Simulation summary

DD-PBE0 on HSE06 geometries predicts that a pair made of a substitutional B impurity and a substitutional Te impurity in Si (elemental silicon) (charge 0, spin 1/2, about Cs symmetry, nucleus: Si with 3 Si at 2.34 Å and 1 Te at 2.64 Å, 4.21 Å from the atom with the most spin) (remark: the cell is far too small for this state; sensitive to the k-mesh) has a net spin on the atom (in its Voronoi cell) of 0.066 electrons.